DFT results

formula, system, method, remark, result
amorphous GaSnO_x with Ga/Sn = 1/1 (atomic ratio), -, DFT-r2SCAN, a learned potential made the glass; not checked against measurements, share of Sn atoms with coordination number 5 21 %; share of Sn atoms with coordination number 6 77 %; share of Sn atoms with coordination number 7 2 %
RhCl(CO)2 adsorbed on Si-terminated MnP-type RhSi(011) (axes b < a < c) precovered with 3.8 N(CH3)2 per nm², 1.58 nm² cell, rev-vdW-DF2, -, shortest bond from adsorbate Rh to surface Si 2.34 Å; shortest bond from adsorbate Rh to surface Rh 2.65 Å; shortest bond from adsorbate C to surface Rh 2.04 Å; shortest bond from adsorbate Cl to surface Si 2.23 Å; longest Rh-C bond length within the adsorbate 2.00 Å; longest C-O bond length within the adsorbate 1.19 Å